DFT results

We ran r2SCAN on YbNiSi2 [Cmcm, #63] and found that its volume is 16.0 Å³ per atom.
When CdS2O6 [R-3, #148] is calculated with HSE06, the calculated band gap is 5.30 eV.
When KCeHg4 [F-43m, #216] is calculated with PBE, the volume is 28.1 Å³ per atom.
Experimentally, KMnO4 (Pnma) has a formation enthalpy of -837.2 kJ/mol (298.15 K). We ran r2SCAN on KMnO4 [C2/c, #15] (non-spin-polarized) and found that its formation energy is -1.56 eV per atom.
When NaHF2 [I4/m, #87] is calculated with PBE, the bulk modulus is 21 GPa.
We ran PBE on Zr5B4Cl [P-3m1, #164] and found that its net magnetic moment is 0.00 μB per atom.
We ran r2SCAN on β-Mg3As2 [P-3m1] and found that its net magnetic moment is 0.00 μB per atom.
Experimentally, MnS (α, Fm-3m) has an ordered moment of 5 μB (for Mn, 4.2 K). When MnS [Pbcm, #57] is calculated with r2SCAN, the largest atomic moment is 4.07 μB, the magnetisation is 0.00 T and the lead of parallel spins over the best other order is -147 meV per magnetic atom.
We ran r²SCAN+rVV10 on RuReCl7 [C2, #5] and found that its volume is 25.9 Å³ per atom.
When Cs3Sr2Cl7 [I4/mmm, #139] is calculated with r2SCAN, the electronic permittivity by r2SCAN is 2.38.
We ran PBE on AlHfTaO6 [P-1, #2] and found that its formation energy is -3.04 eV per atom.
We ran HSE06 on Rb2PdS6 [C2/m, #12] and found that its calculated band gap is 1.95 eV.
As measured, Sb2Te3 (rhombohedral, R-3m) has a formation enthalpy of -56.5 kJ/mol (298 K). When Sb2Te3 [Cmcm, #63] is calculated with r²SCAN+D4, the formation energy is 0.04 eV per atom.
We ran r²SCAN+U on NaYFe2O6 [Pmn21] and found that its largest atomic moment is 3.67 μB, its magnetisation is 0.89 T, its size of the spin polarisation at Fermi level is 100 % and its lead of parallel spins over the best other order is 4 meV per magnetic atom.
We ran r2SCAN on Ti3V3Sn2 [R32, #155] and found that its largest atomic moment is 1.74 μB, its magnetisation is 0.00 T, its size of the spin polarisation at Fermi level is 0.0 % and its lead of parallel spins over the best other order is -18 meV per magnetic atom.
When Ba2CdAs2 [Cmc21, #36] is calculated with PBE, the formation energy is -0.97 eV per atom.